With G₀W₀@r²SCAN + r²SCAN+rVV10 relaxation energies, we obtain for Li on B's site in h-BN (P63/mmc) (remark: an unsure finite-size correction; the host's gap may be too narrow; not converged with the cell's size; not checked against measurements) a (2-/-) thermodynamic transition level above the valence band edge of 3.70 eV.

With r²SCAN+rVV10, we obtain for an N atom (in C6H18N3Ti; bonded to 2 C and Ti, and to Zn of the surface; one of 2 alike) of reacted Ti(NMe2)4 (split into C6H18N3Ti (on O and Zn) and C2H6N (on Ga)) on bare amorphous InGaZnO4 (coverage 0.86 per nm²) (remark: one small patch, and a learned potential made the glass; other products may be lower) a length of the N–C bond of 1.48 Å, a length of the N–Ti bond of 2.03 Å, a N–Zn bond length to the surface of 2.07 Å and a height relative to the topmost heavy atom of the surface before adsorption of 0.5 Å.

With r²SCAN+rVV10, we obtain for one triplet O2 molecule in Al₂SiO₅ glass (static structure, most stable location in one simulation box, center-to-nearest-atom distance in undisturbed glass: 2.39 Å, shortest O···O contact: 2.55 Å) (remark: a learned potential made the glass; the search can miss sites where the gas takes an electron or reacts) an ω_harm of the guest (highest mode, fixed host) of 1590 cm⁻¹, a harmonic wavenumber ν̃ of the 2nd highest guest mode in a rigid glass matrix of 250 cm⁻¹, a rigid-host harmonic frequency ω of guest mode 3 (in descending order of frequency) of 200 cm⁻¹, a 4th highest harmonic eigenfrequency of the guest with the glass immobilised of 200 cm⁻¹, a 5th highest harmonic eigenfrequency of the guest with the glass immobilised of 160 cm⁻¹ and a 6th highest harmonic eigenfrequency of the guest with the glass immobilised of 100 cm⁻¹.

Calculations on a pair made of a Mg-on-Hf substitution and a Si-on-Hf substitution in orthorhombic hafnia (Pca2₁) (most stable configuration of each charge state) with r²SCAN (remark: not checked against measurements) yield a relaxation volume of the defect with charge -3, electron chemical potential at the VBM of 6.8 Å^3 and a ΔV_rel (q = -3, EF = EC) of 1.4 Å^3.

Calculations on the reaction NH2(surface) + 1/2 F2(g) → F(surface) + 1/2 N2(g) + H2(g) on NH₂/NH-terminated a-Si₃N₄ after NH₂ → F exchange at 0.9 sites/nm² (rearranged structure) (surface area of 1.16 nm² per cell) with rev-vdW-DF2//r²SCAN+rVV10 (remark: not checked against measurements; its edge-sharing tetrahedra may be unusually reactive; one patch of a glass that a learned potential made) yield a ΔEr averaged over coverage from 0 to this value of -2.88 eV.

With transition-state theory on r²SCAN+rVV10, we obtain for the reaction O-H* + WF6 → O-WF5* + HF on amorphous SiO₂ surface with an OH density of 4.1 nm⁻² (1.45 nm² slab cell, gas phase at 10 Pa) (remark: this method missed its lab check on sticking probabilities; one patch of a glass that a learned potential made; the slab has a lower form) an Arrhenius Ea of the reaction from the adsorbed state at 250 °C of 0.43 eV, a log10(A / s⁻¹) for the reaction from the adsorbed state at 250 °C of 10.6, a decadic logarithm of the rate coefficient in s⁻¹ for reaction out of the adsorbed state at 250 °C of 6.4, a log10 of the rate constant of the reverse reaction in s⁻¹ at 250 °C of 12.0 and a log10 of the reactive sticking coefficient at 250 °C of -4.8.

Calculations on an O atom (bonded to 2 In and 1 Zn; 3.35 Å from the defect) at interstitial H (charge -1; as H on metal; nearest metals Zn at 1.7 Å, Zn at 1.7 Å, In at 2.7 Å, In at 3.2 Å and Zn at 3.4 Å) in a-InGaZnO (In:Ga:Zn = 2:1:2) with r²SCAN (remark: not checked against measurements; a learned potential made the glass; usually not the lowest form at this charge; without the cell's charged background, about 0.2 eV higher per unit of positive charge; with the core hole its sign may differ) yield an O 1s XPS binding energy shift (initial-state approximation) referenced to the mean of all O sites in the defect-free film of -0.59 eV and an initial-state O 1s core-level binding energy shift relative to the same atom in the defect-free structure of -0.36 eV.

With HSE06 on r²SCAN geometries, we obtain for a Ga atom (bonded to 4 O; 3.89 Å from the defect) at an O vacancy (charge 0; the missing O was bonded to 2 In and 1 Ga; nearest metals In at 1.7 Å, In at 2.3 Å, Ga at 2.4 Å, Ga at 3.1 Å and Zn at 3.5 Å) in a-InGaZnO (In:Ga:Zn = 3:1:2) (remark: such values missed their lab check; a learned potential made the glass; it may ionize in a larger cell) a nuclear quadrupole coupling constant C_Q of ⁷¹Ga of 19.5 MHz.

Calculations on an O atom (bonded to 1 Ti at 1.96 Å and 2 Hf at 2.02 to 2.04 Å; 0.1 Å from the defect's centre; 1.9 Å into the monoclinic HfO2(010) from the electrode's outer plane) at an O vacancy (2.0 Å into the monoclinic HfO2(010) from the electrode's outer plane) in a stack of metal-insulator-metal stack of monoclinic (010) HfO₂ with (001) TiN electrodes and an additional oxygen dose of 3.7 × 10¹⁴ atoms/cm² with LAK ΔSCF on r²SCAN geometries (remark: atoms' shifts narrowly missed their lab check; one small model of the interface; includes a wider rearrangement of the stack; atoms move off their sites; the defect has rebonded away from its first site; the oxide's binding energies are probably too high) yield a Fermi-level-referenced O 1s binding energy (calibrated with one measured line) of 530.66 eV.

With optB88-vdW//rev-vdW-DF2, we obtain for the reaction Ti(CH3C(CH2)CH3)F3* → TiF3* + CH3C(CH2)CH3* on Al-terminated γ-TiAl(110) (remark: this method puts whole depositions too far uphill) an energy change of the surface reaction, each species adsorbed on its own of 0.32 eV.

Calculations on the reaction Mo(Cp)* + H* → Mo* + CpH* on Mo/Si-terminated tetragonal MoSi2(110) with harmonic transition-state theory on rev-vdW-DF2 (remark: this method missed its lab check on barriers; the saddle has no imaginary mode on a rigid slab; the saddle is only one stage's, and another may be higher; DFT didn't follow the whole path) yield a log10 of the forward rate constant in s⁻¹ at 200 °C, per site at unit coverages of -12.1, a log10 of the forward rate constant in s⁻¹ at 300 °C, per site at unit coverages of -8.0, a log10 of the forward rate constant in s⁻¹ at 400 °C, per site at unit coverages of -5.0 and a lg(k_rev/s⁻¹) at 300 °C, site-normalised, unit coverages of 6.7.

Calculations on a 6-atom Al cluster on bare WC(0001), ending in W (lowest flat-lying form) with r²SCAN+rVV10 yield a minimum intra-cluster Al-Al bond length of 2.62 Å, a nearest-neighbor distance to a surface W atom of 2.65 Å, an overall charge state of the cluster from Bader charge analysis of 2.47 e, a ms of the cluster (Hirshfeld, net) of 0.0 μB and an E_adh (vs. isolated cluster at its as-adsorbed geometry, positive if bound) of 16.33 eV.

Calculations on an O atom (bonded to 1 In and 3 Zn; 3.04 Å from the defect) at an O vacancy holding one H (charge -1; as H on metal; the missing O was bonded to 4 Zn; nearest metals Zn at 1.8 Å, Zn at 1.9 Å, Zn at 2.4 Å, Zn at 2.6 Å and Zn at 3.2 Å) in non-crystalline In-Zn oxide of metal composition In:Zn = 1:5 with r²SCAN (remark: such values missed their lab check; a learned potential made the glass; it may ionize in a larger cell; metals trap two of the electrons, and in HSE06 such forms are almost never as stable as charge +1) yield a ¹⁷O quadrupolar coupling constant C_Q of 1.38 MHz and a quadrupole asymmetry parameter η of 0.89.

Calculations on an O atom (bonded to 2 Ga and 1 Zn; 3.48 Å from the defect) at interstitial H (charge -1; as a hydroxyl; nearest metals Zn at 2.3 Å, Zn at 2.4 Å, Ga at 2.5 Å, In at 2.7 Å and In at 3.0 Å) in a-InGaZnO (In:Ga:Zn = 1:2:1) with LAK on r²SCAN geometries (remark: such values missed their lab check; a learned potential made the glass; metals trap two of the electrons, and in HSE06 such forms are almost never as stable as charge +1) yield a ¹⁷O quadrupolar coupling constant C_Q of 4.94 MHz.

Calculations on the band of the rock of NH2 bonded to Si (one mode per cell) at the reacting site after the step NH3(g) → NH2* + H* (at two bonded surface atoms (bare Si and bare Si)) on otherwise H-terminated Si(110) (in-plane cell area of 1.3 nm²) with PBEsol (remark: the product may have lower forms) yield a harmonic frequency of 816 cm⁻¹.

Calculations on interstitial O in amorphous Ga-Zn-O with an Ga/Zn atomic ratio of 5/1 (at a site where it rests at charge 0 as a peroxide ion, with O bonded to Zn at 2.05 Å, Ga at 2.11 Å, Ga at 2.34 Å, and O bonded to Ga at 1.83 Å) with HSE06 (relaxed in HSE06) (remark: a learned potential made the glass; not checked against measurements, and a related check on crystals missed; one site in one model) yield a (-/0) thermodynamic transition level below the conduction band edge of 1.37 eV, a (2-/-) thermodynamic transition level below the conduction band edge of 1.90 eV, a (2-/0) thermodynamic transition level above the valence band edge of 1.90 eV, a (-/0) thermodynamic transition level above the valence band edge of 2.16 eV and a (2-/-) thermodynamic transition level above the valence band edge of 1.63 eV.